First-principles data

Fe2AlSi (P4/mmm, #123)
functional: DFT-LDA
bulk elastic modulus: 241 GPa

Sr2MnSnO6 (I4/m, #87), under biaxial strain of -1.2% in the (001) plane
functional: LDA+U
net magnetic moment μ: 0.30 Bohr magnetons per atom